product complex of the gas-phase ligand exchange Ni(acac)2 + Al(CH3)3 → Ni(acac)(CH3) + Al(acac)(CH3)2, triplet; acac: acetylacetonate by r²SCAN-D4//ωB97X-D3(BJ) (remark: not checked against measurements; a ground state's spin is unsure) → relative enthalpy ΔH at 298 K (isolated reactants taken as zero) -128.6 kJ/mol
ferroelectric Bi2O9SrTa2, Li_i defect by HSE06 + a hydrogenic model with r²SCAN's band mass (remark: a lower state may be missing; the host's gap is unsure; this method missed its lab check) → E(+/0) - E_VBM 3.76 eV, E_CBM - E(+/0) 0.00 eV
SnF4 (001) surface, reaction Sn(NH2)4* → Sn vacancy + Sn(NH2)4(g) at a top Sn atom (originally bonded to 6 F), surface unit cell of 1.65 nm² by rev-vdW-DF2//r²SCAN+rVV10 (remark: not checked against measurements; a state may be metastable) → E_des of the etch product 5.62 eV
an extra Hf atom in amorphous Ta4N5, relaxed from the largest voids, mean over sites by RPBE on r²SCAN geometries (remark: the same calculation in r2SCAN missed its lab check; a learned potential made the glass; an estimate, as the glass settled further at some sites; some hops don't start from their lowest state; some hops end in hardly any well; single hops understate the barrier to diffusion) → saddle-point energy of the lowest-barrier hop relative to bulk Hf 0.77 eV
extra Ni atom in OSG (SiCOH) with a methyl group on every Si, most stable site in each amorphous cell, cell-averaged by r²SCAN+rVV10 on r²SCAN geometries (remark: not checked against measurements; the glass is a bond-switching model) → E(2+/+) - E_VBM 0.75 eV, E(+/0) - E_VBM 3.13 eV, E(0/-) - E_VBM 4.97 eV
MgO (Fm-3m), (B_Mg–N_O) defect complex, charge +1, spin 1/2, about Cs symmetry, nucleus: O with 6 Mg at 2.08 to 2.18 Å, 2.93 Å from the atom with the most spin, mean of 2 alike by r²SCAN on HSE06 geometries (remark: this charge is never the stable one; in a test radical the isotropic part was over 25% off the all-electron value) → a_iso(¹⁷O) -9.89 MHz, anisotropic part b of the ¹⁷O hyperfine interaction (A∥ = a_iso + 2b) -8.87 MHz
O2 adsorbed on bare Nb(110), coverage 0.81 per nm², reacted: split into 2 × O (on Nb), 1 O-O bond opened by r²SCAN+rVV10 (remark: this method missed its lab check) → reactive adsorption energy from the gas (negative if exothermic) -10.28 eV
6-atom bismuth cluster supported on β-Si3N4(10-10) bearing 4.5 NH2 and 4.5 NH per square nanometre, unreacted adsorbed state by rev-vdW-DF2 (remark: the same calculation in r2SCAN+rVV10 missed its lab check) → energy of the heaped or upright form relative to the flat-lying form -1.69 eV
diamond cubic Si, (Se_Si–Ni_i) defect complex, overall spin moment 1 μB when the defect charge is +1, 0 μB when it is 0 by DD-r²SCAN → E(+/0) - E_VBM 0.75 eV, E_CBM - E(+/0) 0.40 eV
CoSi (P2_13), freestanding 0.76-nm-thick (111)-oriented thin film, asymmetric 12-layer slab, Co-terminated top cut 0.71 Å above the underlying Si layer, ordered O adlayer of 3 atoms nm⁻² on top, 300 K, transport direction [1-21] by r2SCAN (remark: not checked against measurements; magnetic here, unlike the bulk, perhaps spuriously; functionals differ widely on its moments; very sensitive to the Fermi level) → ballistic Landauer conductance per unit width at μ − E_F = -0.2 eV 1.57 G₀/nm, ballistic Landauer conductance per unit width at μ − E_F = -0.1 eV 1.80 G₀/nm, ballistic Landauer conductance per unit width at μ − E_F = +0.1 eV 1.09 G₀/nm, ballistic Landauer conductance per unit width at μ − E_F = +0.2 eV 1.65 G₀/nm
cubic Y2O3 (Ia-3), N on O's site, net spin 0 μB at charge +1 and 1 μB at charge 0 by r2SCAN (remark: one charge is never the lowest (negative U); the spin is unsure; one vibration describes it poorly; from an extrapolated curve; such values missed their lab check) → Huang-Rhys parameter for charge state +1, from the relaxed geometry of charge state 0 20
interstitial oxygen near the SiO2/Si(111) heterointerface, in a-SiO2, 2.9 Å from interface 1, nearest neighbours 1 O + 1 Si (q = 0) and 2 Si (q = -2) by r2SCAN (remark: one site in one model; shallow levels aren't counted; includes a wider rearrangement of the stack) → stable charge q for E_V ≤ E_F ≤ E_C of Si -2 e
a shorted capacitor of wurtzite Al0.67Sc0.33N (0001) between Ti-ended TiN(111) electrodes, 8 cation planes thick, ordered alloy with zigzag chains of the rarer cation, rock-salt TiN strained to fit the film, abrupt single-domain model, polarized from bottom to top, with one N vacancy in the layer of cation plane 4 from the bottom, one per 55 Å², neutral cell, planes counted from the interface that the polarization points away from by r²SCAN+rVV10 (remark: not checked against measurements; the electrode is strained by up to 5.6%) → DOS at the Fermi level in cation layer 1 0.050 per eV per cation, DOS at the Fermi level in cation layer 2 0.012 per eV per cation, DOS at the Fermi level in cation layer 3 0.0028 per eV per cation, DOS at the Fermi level in cation layer 4 0.00099 per eV per cation, DOS at the Fermi level in cation layer 5 0.00027 per eV per cation, DOS at the Fermi level in cation layer 6 0.00086 per eV per cation
Br adsorbed on clean Ge(100)-p(2×2) with tilted dimers, 6.3 atoms/nm², reaction 1/2 Br2(g) → Br(surface), surface unit cell of 1.28 nm² by RPBE//r²SCAN+rVV10 (remark: r2SCAN+rVV10 missed its lab check on metals) → average ΔE of reaction over the coverage range from 4.7 per nm² to the present coverage -1.25 eV
unsupported (110) slab of rutile SnO2 (space group P42/mnm) containing 4 cation layers, 2×1 cell (43 Å²), 1 O on each side, each exchanged for 2 F by r²SCAN+rVV10 (remark: not checked against measurements; the k-mesh can miss a band edge) → depth of the bulk conduction band minimum below the mean vacuum level of the two faces 7.34 eV
ordinary-density a-SiO2 constructed with a bond-switching algorithm, one Xe atom, at rest in the lowest-energy site of one cell, centered 3.2 Å from the nearest atom of the pristine glass, shortest contact Xe–O 3.27 Å by r²SCAN+rVV10 (remark: the glass is a bond-switching model) → net atomic charge on Xe (Bader) 0.04 e, greatest distance moved by any atom of the glass 0.09 Å, glass strain energy 0.02 eV
pristine (101) facet of anatase TiO2, Si atom (bonded to H and 3 Cl) of intact adsorbed SiHCl3, adsorbate coverage of 0.86 per nm² by HSE06 ΔSCF on r²SCAN+rVV10 geometries (remark: not checked against measurements; at best metastable, as a reacted form is lower) → Si 2p3/2 XPS chemical shift with respect to Si bound to H and 3 Cl in gas-phase SiHCl3 -0.57 eV
Y interstitial in a-SiOCN with 11% H, most stable site in each amorphous cell, cell-averaged by PBEsol on r²SCAN geometries (remark: not checked against measurements; the glass is a bond-switching model; charge or spin leaves the guest in some cells) → E(+/0) - E_VBM 3.25 eV
reaction CoCp2(g) + 5 HCHO(g) → Co(s) + 5 C2H2(g) + 5 CO(g) + 5 H2(g) by optB88-vdW//rev-vdW-DF2 (remark: this method missed its lab check, putting depositions too far uphill) → electronic energy change of the reaction, ΔE 11.65 eV, free energy of reaction, ΔG_r, at 200 °C and a partial pressure of 1 bar for each gas 4.19 eV, free energy of reaction, ΔG_r, at 300 °C and a partial pressure of 1 bar for each gas 2.89 eV, free energy of reaction, ΔG_r, at 400 °C and a partial pressure of 1 bar for each gas 1.59 eV
Si vacancy with added 3 H near the interface of SiO2 on Si0.75Ge0.25(001) strained to Si, distance from interface 1 into the Si0.75Ge0.25: 3.5 Å by r2SCAN (remark: one site in one model; a nearby site is lower; a lower state of another sort isn't counted; not checked against measurements) → passivation energy gain relative to 3 free H atoms (positive = bound), for charge +1 both with and without the added atoms 9.24 eV, binding energy relative to 3 free H atoms (positive if bound), Fermi level at the CBM of Si0.75Ge0.25 8.99 eV
Si-H bond oxidation by HO2⁻ in water (Si cluster model SiH(SiH3)2-H), stepwise oxidative pathway, 1 M etchant, 4 added explicit waters by ωB97M-V/SMD//B3LYP-D4 (remark: this method missed its lab check) → Gibbs free energy of association of the separated reactants into the reactant complex at 25 °C 17.7 kJ/mol, ΔG of TS1 for Si-O bond formation at 25 °C with respect to the separate reactants 32.9 kJ/mol, ΔG_IM relative to the sum of the isolated reactants (adduct intermediate, T = 25 °C) 23.5 kJ/mol, relative Gibbs energy of TS2 at 25 °C (forming H–O, breaking Si–H and O–O, separated reactants = 0) 83.3 kJ/mol, ΔG of the product complex vs. separated reactants (25 °C) -408.0 kJ/mol
gaseous ZnCpCl, name: chloro(cyclopentadienyl)zinc by binary-encounter-Bethe (BEB) theory on G0W0 levels//ωB97X-D3(BJ) (remark: not checked against measurements) → incident electron energy at maximum ionization cross section 77 eV
Si-Si oxidation in the SiF3-SiH2OH silicon cluster model by H2O2(aq), stepwise oxidative pathway, 1 M etchant, 3 added explicit waters by DLPNO-CCSD(T)/CBS//B3LYP-D4 plus ωB97M-V/SMD solvation (remark: this method missed its lab check; the change with temperature is unreliable) → log10(k_Eyring/s⁻¹) per bond at 80 °C with 1 mol/L etchant 3.5
uncovered β-Mo2N (001) surface, ordered monolayer of the thiol C18H38S (R-SH → RS* + ½ H2, R = octadecyl), grafting density 5.54 molecules/nm², 1 per simulation cell by rev-vdW-DF2 (remark: r2SCAN+rVV10's magnetism here may be an artefact) → no. of gauche bonds in tails 0 per cell, average number of bonds to the surface 2 per molecule, average distance from the adsorbate's S to the surface Mo atoms it is bonded to 2.52 Å
a-In2O3, O atom (neighbours In at 2.03 Å (which has 5 O), In at 2.07 Å (6 O), In at 2.17 Å (6 O)), melt-quench model no. 7, without defects, 1 eV smearing, energy calibration from the experimental ZnO peak position by r²SCAN with half a core hole (remark: not checked against measurements; a learned potential made the glass) → O K-edge XAS peak cross-section (1st of 3 peaks) 1.07 Mb, absolute height of the 2nd of 3 peaks in the oxygen K-edge absorption spectrum 0.92 Mb, O K-edge XANES peak cross-section (peak 3 of 3) 0.68 Mb
Ta in place of one Si atom 5.1 Å below the Si-terminated C49-TiSi2(021) surface, axes a < c < b by rev-vdW-DF2 (remark: this method missed its lab check on pure metals; the real surface would probably be partly covered by its own adatoms) → E_f(Ta_Si) with respect to solid Ta and Si 2.25 eV
surface reaction Si2H6* → SiH3SiH2* + H* on silicon-terminated Mo3Si(110) precovered with 3.0 CO/nm², 1.35 nm² surface supercell by rev-vdW-DF2 (remark: this method missed its lab check on clean surfaces' barriers; the saddle has no imaginary mode on a rigid slab) → E_TS − E(gas-phase reactant) -1.65 eV, TS energy shift, covered minus clean surface, gas-referenced -0.27 eV
near-interface V_O in a Hf0.5Zr0.5O2/SiO2/Si(001) heterostructure, depth 1.3 Å in a-SiO2 from interface 4, the lower face of Si(001), with 2 Si nearest neighbours by r2SCAN (remark: one site in one model; one charge is only metastable; the same calculation in HSE06 missed its lab check) → (+2/+1) charge transition level above the Si VBM -0.06 eV, (+2/0) charge transition level above the Si VBM -0.66 eV, (+1/0) charge transition level above the Si VBM -1.26 eV
interstitial Cu at the Σ3 (112)[1-10] symmetric tilt grain boundary in rock-salt TiN, preferred interstitial site, areal solute density 1/0.88 nm⁻² by r2SCAN (remark: not checked against measurements) → E_seg relative to a bulk TiN interstitial site (negative = bound) -5.89 eV
Ga3AlP4 (P-43m), Bi on Al's site, an ordered alloy, with the pure elements as reservoirs by r²SCAN with HSE06 band edges (remark: not checked against measurements) → midgap formation energy 3.61 eV, favoured charge state with the Fermi energy at the middle of the band gap 1 e
zircon-type O4SiZr, (V_O–V_Si) defect complex, charge -3, spin 1/2, about Cs symmetry, nucleus: Si with 4 O at 1.62 Å, 3.65 Å from the atom with the most spin by r²SCAN on HSE06 geometries → integrated spin magnetization in the atom's Voronoi volume 0.005 electrons
monoclinic O2Zr (P2_1/c), (N_O–Y_Zr) defect complex, charge +1, spin 1/2, on the O site with 3 Zr at a mean 2.09 Å, about C1 symmetry, nucleus: O with 3 Zr at 2.07 to 2.12 Å, 2.71 Å from the atom with the most spin by HSE06 → a_iso(¹⁷O) -9.10 MHz, anisotropic part b of the ¹⁷O hyperfine interaction (A∥ = a_iso + 2b) -4.55 MHz, oxygen-17 quadrupole coupling constant (QCC) -0.98 MHz, electric field gradient asymmetry parameter 0.60, integrated spin magnetization in the atom's Voronoi volume 0.026 electrons, integrated s spin density inside the atomic PAW sphere 0.001 electrons